Calculated properties

Zr2NiGeSi (C2/m) | r2SCAN | compression modulus 157 GPa
hexagonal lanthanum yttriate (#187) | r2SCAN | compression modulus 106 GPa
rhombohedral intermetallic Ca4AgAu2Bi (#166) | r2SCAN | compression modulus 40 GPa
NiPd2Zn3 (P4/mmm) | r2SCAN | compression modulus 163 GPa
orthorhombic AlIn3O4 (aluminum indium oxide) (#38) | SG4 | compression modulus 95 GPa
tetragonal intermetallic Sc5Cu4Al (#123) | PBEsol | compression modulus 94 GPa
NiAs-type nickel monotelluride | MACE-MPA-0 (machine-learned potential) | compression modulus 93 GPa; vs measured: bulk modulus 103 GPa
triclinic ZrS2Br2 (#2) | PET-OMAD-S+D3(BJ) (machine-learned potential) | compression modulus 28 GPa
orthorhombic intermetallic RuNi2Pt3 (#38) | SevenNet-0 (machine-learned potential) | compression modulus 228 GPa
monoclinic intermetallic PdNi4 (#12) | SevenNet-l3i5 (machine-learned potential) | compression modulus 191 GPa
TlCl2Br (Cm) | rVV10 | compression modulus 14 GPa
hexagonal Li2NbVSe4 (lithium niobium vanadium selenide) (#187) | SevenNet-0 (machine-learned potential) | compression modulus 50 GPa
tetragonal intermetallic ScHf4Zn5 (#123) | PBEsol | compression modulus 117 GPa
monoclinic HfTi3CrN4 (hafnium titanium chromium nitride) (#8) | SevenNet-l3i5 (machine-learned potential) | compression modulus 213 GPa
Mg6InGa5 (C2/m) | PBEsol | compression modulus 50 GPa
Nb7C3N4 (P-6m2) | PET-OMat-S (machine-learned potential) | compression modulus 292 GPa